[r2SCAN] orthorhombic NbAl3O7 [Pnma] (remark: doubtful: the cell is unstable against strain in DFT): bulk modulus = 59 GPa